Simulation summary

Formula, System, Method, Remark, Result
interstitial O near the interface of amorphous Al2O3 on amorphous InGaZn4O7, "2.5 Å into the amorphous InGaZn4O7 from interface 2, bonded to 3 In at charge 0, bonded to 3 In at charge -2, Fermi level at the VBM of amorphous InGaZn4O7, against O2 molecules", HISS, one site in one model; the defect moves or rebonds away from this site; not checked against measurements, "ΔEf, charge state 0 0.63 eV"
BC on Ru(10-15), -, RPBE//rev-vdW-DF2, the same calculation in rev-vdW-DF2 missed its lab check, "formation energy taking BH3(g), CH4(g) and H2(g) as reference states -0.03 eV"
CH3CH2C surface species on ScSi(010) with Sc and Si in the topmost layer (axis lengths c < a < b), -, rev-vdW-DF2, this method missed its lab check; the program warned about an electronic state, energy of formation from CH4(g) and H2(g) 2.54 eV
Rh(cyclo[C(CHCH3)CHCHCHCH])(cod) adsorbed on Rh(111), "cod: 1,5-cyclooctadiene", rev-vdW-DF2, "this method missed its lab check; some starts fell apart, so it may be short-lived", formation energy w.r.t. Rh(s) + CH4(g) + H2(g) 12.08 eV
"Cl_i defect in amorphous In-Ga-Zn oxide, cation ratio In:Ga:Zn = 2:1:1", "at a site where it rests at charge -1 as a chloride ion, with Cl bonded to Zn at 2.34 Å, Zn at 2.37 Å, Ga at 2.69 Å, Fermi level at the conduction band minimum, against ½Cl2", HISS, a learned potential made the glass; not checked against measurements; one site in one model, ΔEf (charge -1) -0.90 eV
one excess H2O in molecular or dissociated (2 OH) form in a-InGaZnO (In/Ga/Zn = 1/3/6), "mean over sites beside voids, Fermi level at the conduction band minimum, against water vapour", HISS, "a learned potential made the glass; not checked against measurements, and a related check on crystals missed; without dispersion", "formation energy (charge 0, as two hydroxyls) -1.16 eV; formation energy (charge 0, as a whole molecule) -0.65 eV"
N dopant at the O site of amorphous In-Ga-O with cation ratio In:Ga = 1:1, "at an O site with original bond lengths of 1.88 and 1.93 Å (Ga–O) and 2.17 Å (In–O), EF at the CBM, relative to ½N2 and ½O2", HISS, "a learned potential made the glass; not checked against measurements, and a related check on crystals missed; a single hole may be bound too weakly; one site in one model", ΔEf (charge 0) 5.07 eV
CCH2CH2CCCHCHC on Ir(111), -, RPBE//rev-vdW-DF2, the same calculation in rev-vdW-DF2 missed its lab check, energy of formation from CH4(g) and H2(g) 9.45 eV
oxygen vacancy in amorphous In–Ga–Zn–O (In:Ga:Zn = 3:2:1), "site average, EF at the conduction-band edge, referenced to ½O2", HISS, "a learned potential made the glass; not checked against measurements; some of its traps are shallow in r2SCAN, and may ionise in a larger cell", ΔEf (charge 0) 4.01 eV
CH3C(O)CHC(CH2)O on Mo(111), -, rev-vdW-DF2, this method missed its lab check, "formation energy taking CH4(g), H2O(g) and H2(g) as reference states 2.47 eV"
Al(CH3CH(CH2)CH3)3Cl/NiAl(110) (Al/Ni termination), -, RPBE//rev-vdW-DF2, the same calculation in rev-vdW-DF2 missed its lab check, "energy of formation from Al(s), CH4(g), HCl(g) and H2(g) 9.63 eV"
substitutional nitrogen impurity (N_O) in amorphous In-Ga-Zn-O of composition In:Ga:Zn = 4:1:1, "fourfold-coordinated O site, originally 1.98 Å from Ga, 2.05 Å from Zn, 2.11 and 2.21 Å from two In, Fermi level at the bottom of the conduction band, ½N2 and ½O2 as references", HISS, "a learned potential made the glass; not checked against measurements, and a related check on crystals missed; one site in one model; may include the glass's own relaxation", ΔEf (charge -1) 3.82 eV
single Cl-for-O substitution in amorphous-phase InGaZnO4, "at an O site originally bonded to In at 2.06 Å, Zn at 2.16 Å, In at 2.21 Å, In at 2.24 Å, Fermi level at the conduction band minimum, against ½Cl2 and ½O2", HISS, "a learned potential made the glass; not checked against measurements; one site in one model; the ion has left its site, so it's more like an interstitial near a neutral vacancy; includes a lasting rearrangement of the glass", ΔEf (charge -1) 2.45 eV
CH2C(O)CHN(CH2)CH2O on Cu(111), -, RPBE//rev-vdW-DF2, the same calculation in rev-vdW-DF2 missed its lab check, "formation energy relative to CH4(g), H2O(g), NH3(g) and H2(g) 10.21 eV"
adsorbed CHCC on Si-terminated TaSi2(10-12), -, optB88-vdW//rev-vdW-DF2, the same calculation in rev-vdW-DF2 missed its lab check; the surface itself rearranges, energy of formation from CH4(g) and H2(g) 3.57 eV
"O_i defect in amorphous In-Ga-Zn oxide, cation ratio In:Ga:Zn = 1:3:2", "site average, EF at the conduction-band edge, referenced to ½O2", HSE06 (relaxed in HSE06), "a learned potential made the glass; not checked against measurements, and a related check on crystals missed", ΔEf (charge 0) 1.01 eV; ΔEf (charge -1) 0.12 eV; ΔEf (charge -2) -1.61 eV
interstitial O in amorphous In-Ga-Zn oxide (In:Ga:Zn = 1:4:1), "at a site where it rests at charge 0 as a peroxide ion, with O bonded to Ga at 2.06 Å, In at 2.26 Å, Zn at 2.29 Å, and O bonded to Ga at 1.97 Å, In at 2.17 Å, Fermi level at the conduction band minimum, against ½O2", HISS, "a learned potential made the glass; not checked against measurements, and a related check on crystals missed; a single hole may be bound too weakly; one site in one model", ΔEf (charge -1) 0.42 eV
Ta(N(CH3)2)4 adsorbed on N-terminated ε-TaN(10-11), -, rev-vdW-DF2, this method missed its lab check, "energy of formation from Ta(s), CH4(g), NH3(g) and H2(g) 3.33 eV"
self-trapped holes (a peroxide at charge +2) in amorphous Ga-Zn oxide (Ga:Zn = 5:1), "on atoms within a few Å of an O site at the top of the valence band, originally bonded to Zn at 1.89 Å, Ga at 1.90 Å, Zn at 1.95 Å, Fermi level at the conduction band minimum, against the perfect film", DFT-HSE06, "a learned potential made the glass; not checked against measurements, and a related check on crystals missed; a single hole may be bound too weakly; one site in one model", ΔEf (charge +1) 2.83 eV
interstitial fluorine in amorphous indium gallium oxide (In:Ga = 1:2), "at a site where it rests at charge -1 as a fluoride ion, with F bonded to Ga at 1.87 Å, Fermi level at the conduction band minimum, against ½F2", DD-PBE0, a learned potential made the glass; not checked against measurements; one site in one model, ΔEf (charge -1) -3.60 eV
AlCp adsorbed on Al/Co-terminated CoAl(110), -, rev-vdW-DF2, this method missed its lab check, formation energy (against AlCp(g)) -3.00 eV; formation energy w.r.t. Al(s) + CH4(g) + H2(g) 3.72 eV
interstitial Cl in amorphous In-Ga-Zn oxide (In:Ga:Zn = 1:2:1), "at a site where it rests at charge -1 as a chloride ion, with Cl bonded to Ga at 2.28 Å, In at 2.57 Å, Fermi level at the conduction band minimum, against ½Cl2", HISS, a learned potential made the glass; not checked against measurements; one site in one model; includes a lasting rearrangement of the glass, ΔEf (charge -1) -2.46 eV
CHCHCH adsorbate on Ni-terminated δ-Ni2Si(100) (lattice axes b < a < c), -, optB88-vdW//rev-vdW-DF2, the same calculation in rev-vdW-DF2 missed its lab check, energy of formation from CH4(g) and H2(g) 3.22 eV
atomic N adsorbed on Si-terminated ZrSi2(021) (axes c < a < b), -, rev-vdW-DF2, this method missed its lab check, energy of formation from NH3(g) and H2(g) -0.39 eV
interstitial oxygen in amorphous indium gallium oxide (In:Ga = 1:5), "site relaxing to a peroxide at q = 0, d(O–Ga) = 1.99, 2.07 Å on the first O and 1.88, 2.34 Å on the second, EF = E_CBM, μ_O = ½E(O2)", DFT-r2SCAN, "a learned potential made the glass; not checked against measurements, and a related check on crystals missed; a single hole may be bound too weakly; one site in one model; a lower form of another sort isn't counted", ΔEf (charge -1) -0.74 eV
"Ru(CO)3/RuSi(110) (CsCl-type, Ru/Si-terminated)", -, r²SCAN+rVV10//rev-vdW-DF2, the same calculation in rev-vdW-DF2 missed its lab check, "energy of formation from Ru(s), CH4(g), H2O(g) and H2(g) 4.94 eV"
an O vacancy in amorphous In-Ga-Zn oxide (In:Ga:Zn = 1:1:2), "mean over sites, Fermi level at the conduction band minimum, against ½O2", HISS, "a learned potential made the glass; not checked against measurements; some of its traps are shallow in r2SCAN, and may ionise in a larger cell", ΔEf (charge 0) 3.95 eV
NH2NH adsorbed on N/Ti-terminated TiN(100), -, RPBE//rev-vdW-DF2, the same calculation in rev-vdW-DF2 missed its lab check, energy of formation from NH3(g) and H2(g) 1.74 eV
CH3C(CH2)CH2 adsorbed on Al-terminated RuAl(100) precovered with 1.9 tmm per nm², "1.07 nm² cell, tmm: trimethylenemethane", rev-vdW-DF2, this method missed its lab check on clean surfaces, "energy of formation from CH4(g) and H2(g) 2.44 eV; change in adsorbate binding energy from the clean surface (positive = weakened, negative = strengthened) 0.00 eV"
interstitial fluorine in amorphous indium gallium oxide (In:Ga = 2:1), "fluoride site at q = -1, bond lengths F–Ga 2.04 Å, F–In 2.41 and 2.49 Å, Fermi level at the CBM, relative to ½F2", DFT-HSE06, a learned potential made the glass; not checked against measurements; one site in one model, ΔEf (charge -1) -2.85 eV
"F_i defect in amorphous In-Ga-Zn oxide, cation ratio In:Ga:Zn = 2:1:2", "site where it relaxes to a fluoride ion in the -1 charge state, F coordinated to two Zn (1.91, 2.21 Å) and one In (2.40 Å), Fermi level at the CBM, referenced to ½F2", DD-PBE0, a learned potential made the glass; not checked against measurements; one site in one model, ΔEf (charge -1) -3.49 eV
Si2N2O/Si(001) interface with a nearby oxygen vacancy, "2.3 Å into the amorphous Si2N2O from interface 2, site bonded to 2 Si, EF at the VBM of Si, vs. O2 molecules", DFT-HSE06, one site in one model; not checked against measurements, "ΔEf, charge state 0 5.25 eV"